{"compound": "glassy Na2Si2O5", "system": "one H2 molecule, lowest-energy site in one cell, centered 2.32 Å from the nearest atom of the pristine glass, shortest contact H–O 2.33 Å", "method": "rev-vdW-DF2 on r2SCAN+rVV10 geometries", "remark": "not checked against measurements; a learned potential made the glass", "solution energy (relative to the free gas, negative if bound) [eV]": -0.10}
{"compound": "Ti5Si3", "space_group": "P63/mcm", "system": "Cd_{Ti}, most favorable crystallographically distinct site", "method": "DFT (r2SCAN)", "remark": "not checked against measurements", "heat of solution of cadmium (references: bulk Cd and bulk Ti) [eV]": 2.01}